GGA-PBEsol predicts that In5AlP4As2 (P3m1) (remark: doubtful: the gap is so narrow that the bands may be inverted) has an electron effective mass of 0.03 m0.
SevenNet-l3i5 (machine-learned potential) predicts that PdAuBi2 (P-3m1) (at 2 GPa) has a cell volume per atom of 24.3 Å^3/atom.
MACE-MPA-0 (machine-learned potential) predicts that InGaB2N4 (No. 1) has a heat of formation of -0.23 eV/atom.
SevenNet-0 (machine-learned potential) gives Ge3SeSTe (No. 15) a lowest ω_opt(Γ) (< 0 if imaginary) of -124.2 1/cm.
vdW-DF-C09 gives Rb2SeCl6 (No. 225) a K0 of 21 GPa.
r2SCAN-L predicts that TaRhCoPt (Pmmm) has a total magnetic moment per atom of 0.21 μB/atom.
r²SCAN gives Ti3PbO (Pm-3m) (on the lattice of Ti3SnO) a density of states within about 0.2 eV of the Fermi energy of 0.695 states/eV per atom, a spin polarisation near the Fermi level of -3.39 % and a maximum atom-resolved spin moment of 0.973 μB.
AM05 gives TaIrNi2 (No. 123) a heat of formation of -0.47 eV/atom.